DFT results

RPBE gives Sr2ZrTiO6 (P4/mbm) (remark: doubtful: it includes the strain energy of another functional's geometry) a relative energy vs. I4/m ordering of 2.385 meV atom⁻¹.